DFT results

formula; symmetry; functional; result
HfTe; No. 187; r2SCAN; bulk modulus 108 GPa
Ca2FeNb2O8; C2/c; HSE06; sizes of the largest moments within atomic spheres (Fe) 3.43 μB
MgAuZnGa; No. 160; r2SCAN; "wavelength (dip in reflectance) 470 nm; reflectance (dip in reflectance) 56 %"
Li3ScF6; P-3c1; HSE06; calculated band gap 9.35 eV
KMnPuBr6; No. 163; r²SCAN+U; "nearest neighbours (Mn–Br) 2.72 Å; nearest neighbours (Pu–Br) 2.89 Å; nearest neighbours (K–Br) 3.30 Å"
Ca2IrSi; No. 160; r²SCAN+rVV10; energy of formation -0.64 eV/atom
Hf4GaC2As; No. 187; r2SCAN; energy of formation -0.96 eV/atom
Hg2SnSe4; No. 82; r²SCAN+rVV10 shifted to the HSE06 gap; "refractive index at long wavelengths 3.01; electronic permittivity 9.07; refractive index at 589 nm 3.33; birefringence at long wavelengths 0.037; birefringence at 589 nm 0.001; onset of direct absorption at 1 per μm 1.05 eV"
RbPu2O7; No. 74; r2SCAN; net moment 0.30 μB/atom
FeAuBr4; No. 112; r²SCAN+U+rVV10 shifted to the HSE06 gap; "refractive index at long wavelengths 2.26; electronic permittivity 5.12; refractive index at 589 nm 3.02; birefringence at long wavelengths 0.099; birefringence at 589 nm 0.388; onset of direct absorption at 1 per μm 2.17 eV"
Sr2FeNpO6; P21/c; HSE06; calculated least direct gap 2.29 eV
Y2PtSi; P21/m; r2SCAN; "permittivity at 633 nm (ε1) -1.3; permittivity at 633 nm (ε2) 19"
La2Rh9B6; No. 191; r2SCAN; "electrons per atom (filled shells, La 5d) 1.8; band centre from the Fermi level (filled shells, La 5d) -3.27 eV; electrons per atom (filled shells, La 4f) 0.2; band centre from the Fermi level (filled shells, La 4f) -2.40 eV; electrons per atom (filled shells, Rh 4d) 8.2; band centre from the Fermi level (filled shells, Rh 4d) -3.33 eV"
Ru5PdGa6; No. 71; r2SCAN; "unscreened plasma energy of free electrons 5.03 eV; least unscreened plasma energy over polarisations 4.48 eV; lowest plasmon 19.58 eV; sunlight absorbed by an opaque piece 44 %; daylight through a 10 nm film 32 %; width of hyperbolic range 0.00 eV"
RaTa2O6; No. 55; r2SCAN; "nearest neighbours (Ta–O) 1.91 Å; nearest neighbours (Ra–O) 2.77 Å"
Ra3Ti2O7; I4/mmm; r2SCAN; "mean Bader basin volume (Ra) 25.2 Å³; mean Bader basin volume (Ti) 7.1 Å³; mean Bader basin volume (O) 13.1 Å³"
Sr4BiAs2; No. 122; r²SCAN+rVV10; "states at the Fermi level per eV per atom of its element (Sr 4d) 0.32; states at the Fermi level per eV per atom of its element (Bi 6s) 0.007; states at the Fermi level per eV per atom of its element (Bi 6p) 1.86; states at the Fermi level per eV per atom of its element (As 4s) 0.008; states at the Fermi level per eV per atom of its element (As 4p) 1.19"
Ni5Cu3; No. 65; r2SCAN; "plasma frequency 5.84 eV; rms Fermi velocity 4.32 ×10⁵ m/s; resistivity times mean free path 8.06 ×10⁻¹⁶ Ω m²; lowest plasma frequency 5.76 eV; highest plasma frequency 5.96 eV; resistivity times mean free path along best axis 7.49 ×10⁻¹⁶ Ω m²"
La2Ni4GaSb3; No. 115; HSE06; calculated band gap 0.00 eV
TaNiSe3; No. 40; r²SCAN+rVV10; "reflectance (450 nm) 35 %; reflectance (550 nm) 37 %; reflectance (633 nm) 39 %; reflectance (650 nm) 39 %"
La4O4Se2S; No. 38; r2SCAN; distance to the next valence band 0.04 eV
MgMn2(PO4)2F2; P1; r²SCAN+U; "Curie temperature 15 K; mean field temperature 35 K; Curie Weiss temperature 35 K; magnon bandwidth 8.3 meV; spin wave stiffness 4.4 meV Å²; exchange stiffness 0.08 pJ/m"
CuAg8; No. 12; r2SCAN; "states at the Fermi level per eV per atom of its element (Cu 3d) 0.084; states at the Fermi level per eV per atom of its element (Ag 4d) 0.039"
Ca3NiCu2; No. 62; r2SCAN; volume 23.3 Å³/atom